Computed values

*CHCO → *CHC + *O over Ru(0001) | optB88-vdW//rev-vdW-DF2 (remark: not checked against measurements) | ΔE_rxn (species adsorbed separately) -0.85 eV
bare Mo(110), reaction Mo-[C3H7Si]* + MoO2Cl2 → Mo-MoOCl2(O[C3H7Si])* at a full inhibitor layer of trichloro(propyl)silane (bound by Si(nPr)Cl3 → SiC3H7* + 3 Cl*; 2.0 per nm²), 1.54 nm² cell | optB88-vdW//r²SCAN+rVV10 (remark: not checked against measurements) | reaction energy with the products still adsorbed, referenced to the separated reactants -1.30 eV